- tungsten diselenide, isolated sheet, +4% in-plane biaxial strain: PBE E_strain 41.56 meV per atom, average in-plane stress (tensile positive) 4.853 N/m
- B2 nickel monoaluminide in Pm3̄m, +0.75% equibiaxial strain in (001): MACE-MPA-0 (machine-learned potential) lowest zone-centre optic mode frequency (negative when imaginary) 270.3 1/cm
- O9 Sc3 Si1 V1 in P6₃: PBE+U maximum atom-resolved spin moment 0.000 μB
- Cs2 I6 Pb1 Sn1 in Pmc2₁: LDA (remark: doubtful: the k-points may have missed a band edge, or a crossing of bands) reciprocal of the direction-averaged inverse hole effective mass 0.756 m_0
- ordered In₀.₅Ga₀.₅Sb in P3m1, +1% strain applied along the [11̄00] axis: PET-MAD-S 1.6+D3(BJ) (machine-learned potential) E_strain 0.650 meV per atom, σ_uniaxial (tensile > 0) 0.666 GPa
- Ru5Rh in Pmm2, +2% biaxial strain in the (001) plane, other dimensions held: PBE DOS near EF (about ±0.4 eV) 0.996 states/eV per atom, E_strain 24.36 meV per atom, ⟨σ∥⟩ (tension positive) 13.29 GPa
- YNbN2S in P-6m2, +0.5% uniaxial strain along [0001]: PBE0@PBE theoretical energy band gap 1.77 eV
- Fe1 La2 Mn1 O6 in R3̄, +1% strain applied along the [0001] axis: PBEsol (remark: not the ground state) mean transverse normal strain -0.264 %
- high-temperature Ru₂Ge₃: r²SCAN length of lattice vector a 5.740 Å, c 9.275 Å, volumetric mass density 9.130 g/cm3, average nearest-neighbor distance ⟨dNN⟩ 2.413 Å, minimum first-shell distance around Ru 2.389 Å, distance from ruthenium to the furthest atom in its first coordination sphere 2.713 Å; vs experimental value: a = 5.709 Å (tetragonal Ru2Si3 type, x-ray diffraction); Ru2Ge3 (orthorhombic, Pbcn): density 9.23 g/cm³
- ordered Cd₀.₅Zn₀.₅Br₂, isolated sheet, at the lattice parameters of CdZnCl₄: PBEsol theoretical minimum vertical band gap 3.356 eV
- orthorhombic germanium monoselenide: HSE06@PBE theoretical energy band gap 1.11 eV; vs experimental value: band gap 1.1 eV (orthorhombic, indirect)
- Cd9 Lu2 Sc1 in P3̄m1: PBE volumetric mass density 8.436 g/cm3, average nearest-neighbor distance ⟨dNN⟩ 3.167 Å, length of lattice vector a 6.387 Å, c 7.836 Å, average distance from the Cd site to its 12 nearest neighbors 3.196 Å